Computed values

When NO adsorbed on Ir(111) precovered with 9.7 O per nm² (1.03 nm² cell) is calculated with rev-vdW-DF2 (remark: the layer rearranges into a higher form than its reference, and a lower one may exist; the search may have missed a lower arrangement of the layer), the shortest bond from adsorbate N to surface Ir is 1.78 Å and the N-O bond length within the adsorbate is 1.15 Å.